When a neutral N atom on Si's site in H-covered Si(001)-2×1, strained by +3.0% in its plane (2.51 nm² cell) is calculated with rev-vdW-DF2//r²SCAN+rVV10 (remark: r2SCAN+rVV10 missed its lab check; includes a rearrangement of the surface; the dopant has lost some of that site's bonds), the segregation energy from layer 9 to layer 2, negative if favorable is -0.98 eV, the E_seg(9→3), inter-row site, negative = favourable is 0.27 eV and the energy change on moving the atom from the ninth to the sixth layer is -0.13 eV.